Simulation summary

DFT-r2SCAN gives orthorhombic MnScP (Cmcm) a magnetization M of 0.00 μB/atom.